Calculations on GaAs (space group F-43m) doped with 8.1×10²⁰ cm⁻³ Si occupying 3.7% of the As sublattice (neutral dopants in a periodic supercell, undoped r2SCAN lattice parameters, without SOC) with r2SCAN (remark: not checked against measurements) yield a computed band gap of the undoped host of 0.926 eV. Calculations on InAs (F-43m) with Be on 3.7% of the In sites (6.6×10²⁰ cm⁻³) (periodic array of neutral dopants, at the undoped r2SCAN+rVV10 lattice, no spin-orbit coupling) with r2SCAN (remark: not checked against measurements) yield a computed band gap of the undoped host of 0.128 eV. Calculations on the 3C polytype of SiC (F-43m) in which aluminum substitutes for 0.926% of the silicon atoms (4.5×10²⁰ dopants per cm³) (neutral dopants in a periodic supercell, undoped r2SCAN lattice parameters, without SOC) with r2SCAN (remark: not checked against measurements) yield a computed band gap of the undoped host of 1.720 eV. Calculations on crystalline germanium (Fd-3m) with 8.1×10²⁰ cm⁻³ of tin impurities occupying 1.85% of the lattice sites (neutral dopants in a periodic supercell, undoped r2SCAN lattice parameters, without SOC, CBM taken at L) with LAK on r2SCAN geometries (remark: not checked against measurements) yield a computed band gap of the undoped host of 0.754 eV and a computed gap between the doped cell's filled and empty bands (at the sampled k-points) of 0.743 eV. Calculations on β-Ga2O3 (C2/m) with Zr on 8.33% of the Ga sites (3.2×10²¹ cm⁻³) (periodic array of neutral dopants, site beside 6 O, at the undoped r2SCAN lattice, no spin-orbit coupling) with LAK on r2SCAN geometries (remark: not checked against measurements) yield a computed band gap of the undoped host of 3.246 eV. With LAK on r2SCAN geometries, we obtain for SiGe (space group F-43m) doped with 3.7×10²⁰ cm⁻³ Al occupying 1.56% of the Ge sublattice (ordered alloy, neutral dopants in a periodic supercell, undoped r2SCAN lattice parameters, without SOC) (remark: not checked against measurements) a computed band gap of the undoped host of 1.111 eV. Calculations on Si (Fd-3m) with Sn on 0.463% of the Si sites (2.3×10²⁰ cm⁻³) (periodic array of neutral dopants, at the undoped r2SCAN lattice, no spin-orbit coupling) with LAK on r2SCAN geometries (remark: not checked against measurements) yield a computed band gap of the undoped host of 1.137 eV and a computed gap between the doped cell's filled and empty bands (at the sampled k-points) of 1.123 eV. Calculations on the P-4m2 phase of Si$_3$Ge with aluminum substituted for 1.04% of its silicon atoms (3.8×10²⁰ dopants per cm³) (ordered alloy, periodic array of neutral dopants, site beside 2 Si and 2 Ge, at the undoped r2SCAN lattice, site symmetry mm2, no spin-orbit coupling) with r2SCAN (remark: not checked against measurements) yield a computed band gap of the undoped host of 0.553 eV. With LAK on r2SCAN geometries, we obtain for 4H-SiC (P63mc) with a substitutional Sn concentration of 3.0×10²¹/cm³ (6.25% of Si lattice sites) (neutral dopants periodically arranged on hexagonal sites (4 C neighbors, symmetry 3m), undoped lattice constants from r2SCAN, SOC omitted) (remark: not checked against measurements) a computed band gap of the undoped host of 3.008 eV. With r2SCAN, we obtain for La-substituted In$_2$O$_3$ (Ia-3, 6.25% of the In sublattice, dopant concentration 1.9×10²¹ cm⁻³) (neutral dopants periodically arranged on sites of symmetry 2 with 6-fold oxygen coordination, undoped lattice constants from r2SCAN, SOC omitted) (remark: not checked against measurements) a computed band gap of the undoped host of 1.647 eV. With HSE06 on r2SCAN geometries, we obtain for 4H-SiC (P63mc) with a substitutional Te concentration of 1.0×10²¹/cm³ (2.08% of Si lattice sites) (neutral dopants periodically arranged on hexagonal sites (4 C neighbors, symmetry 3m), undoped lattice constants from r2SCAN, SOC omitted) (remark: not checked against measurements) a computed band gap of the undoped host of 3.136 eV. With r2SCAN, we obtain for lutetium-doped In$_2$O$_3$ (Ia-3) containing 9.5×10²⁰ cm⁻³ of substitutional Lu_In (3.12% of that sublattice) (neutral dopants periodically arranged on sites of symmetry 2 with 6-fold oxygen coordination, undoped lattice constants from r2SCAN, SOC omitted) (remark: not checked against measurements) a computed band gap of the undoped host of 1.647 eV. Calculations on 2H-MoSe2 (P63/mmc) with As on 6.25% of the Se sites (2.0×10²¹ cm⁻³) (bulk layered crystal, periodic array of neutral dopants, at the undoped r2SCAN+rVV10 lattice, no spin-orbit coupling) with TASK on r2SCAN+rVV10 geometries (remark: not checked against measurements) yield a computed band gap of the undoped host of 1.223 eV. With r2SCAN, we obtain for hafnium-doped R3m InGaZnO$_4$ with a dopant concentration of 1.4×10²¹ cm⁻³ (11.1% of the gallium sites) (crystalline, Ga and Zn in distinct layers, ordered neutral dopants, lattice constants fixed at pristine r2SCAN values, SOC neglected) (remark: not checked against measurements) a computed band gap of the undoped host of 1.749 eV. Calculations on silicon-doped R3m InGaZnO$_4$ with a dopant concentration of 3.1×10²¹ cm⁻³ (25% of the gallium sites) (crystalline, Ga and Zn in distinct layers, ordered neutral dopants, lattice constants fixed at pristine r2SCAN values, SOC neglected) with r2SCAN (remark: not checked against measurements) yield a computed band gap of the undoped host of 1.748 eV. Calculations on crystalline germanium (Fd-3m) with 6.8×10²⁰ cm⁻³ of arsenic impurities occupying 1.56% of the lattice sites (neutral dopants in a periodic supercell, undoped r2SCAN lattice parameters, without SOC, CBM taken at L) with HSE06 on r2SCAN geometries (remark: not checked against measurements; the band edge that is followed isn't the host's outermost in this method) yield a computed band gap of the undoped host of 0.734 eV. Calculations on the P-4m2 phase of Si$_3$Ge with indium substituted for 2.08% of its silicon atoms (7.5×10²⁰ dopants per cm³) (ordered alloy, periodic array of neutral dopants, site beside 2 Si and 2 Ge, at the undoped r2SCAN lattice, site symmetry mm2, no spin-orbit coupling) with HSE06 on r2SCAN geometries (remark: not checked against measurements) yield a computed band gap of the undoped host of 0.908 eV. Calculations on 4H-SiC (P63mc) with a substitutional Sb concentration of 1.0×10²¹/cm³ (2.08% of Si lattice sites) (neutral dopants periodically arranged on hexagonal sites (4 C neighbors, symmetry 3m), undoped lattice constants from r2SCAN, SOC omitted) with LAK on r2SCAN geometries (remark: not checked against measurements) yield a computed band gap of the undoped host of 3.008 eV. Calculations on InAs (F-43m) with Be on 6.25% of the In sites (1.1×10²¹ cm⁻³) (periodic array of neutral dopants, at the undoped r2SCAN+rVV10 lattice, no spin-orbit coupling) with LAK on r2SCAN geometries (remark: not checked against measurements) yield a computed band gap of the undoped host of 0.589 eV. With r2SCAN, we obtain for β-Ga$_2$O$_3$ (space group C2/m) doped with 9.5×10²⁰ cm⁻³ Si substituting for 2.5% of the Ga (uncharged dopants in a regular array, each next to 4 oxygen atoms, r2SCAN lattice as before doping, SOC ignored) (remark: not checked against measurements) a computed band gap of the undoped host of 2.964 eV. With HSE06 on r2SCAN geometries, we obtain for germanium (space group Fd-3m) with a substitutional boron concentration of 1.4×10²¹ atoms/cm³ (3.12 at.%) (neutral dopants in a periodic supercell, undoped r2SCAN lattice parameters, without SOC, CBM taken at L) (remark: not checked against measurements; the band edge that is followed isn't the host's outermost in this method) a computed band gap of the undoped host of 0.733 eV. With r2SCAN, we obtain for the 3C polytype of SiC (F-43m) with arsenic substituting for 3.12% of the silicon at a dopant density of 1.5×10²¹ cm⁻³ (neutral dopants in a periodic supercell, undoped r2SCAN lattice parameters, without SOC) (remark: not checked against measurements) a computed band gap of the undoped host of 1.720 eV. Calculations on SnO$_2$ (tetragonal, P42/mnm) with 1.04% F occupancy of the O site (5.7×10²⁰ cm⁻³) (neutral dopants in a periodic supercell, undoped r2SCAN lattice parameters, without SOC) with r2SCAN (remark: not checked against measurements) yield a computed band gap of the undoped host of 1.787 eV. Calculations on yttrium-doped R3m InGaZnO$_4$ with a dopant concentration of 3.1×10²¹ cm⁻³ (25% of the gallium sites) (crystalline, Ga and Zn in distinct layers, ordered neutral dopants, lattice constants fixed at pristine r2SCAN values, SOC neglected) with LAK on r2SCAN geometries (remark: not checked against measurements) yield a computed band gap of the undoped host of 1.981 eV and a computed gap between the doped cell's filled and empty bands (at the sampled k-points) of 2.163 eV.